With LAK, we obtain for orthorhombic SrBaGe in Pnma, orthorhombic a density of 4.37 g/cm³.

With r²SCAN+rVV10, we obtain for the (110) surface of ScIrTe in Pnma a work function of 3.99 eV.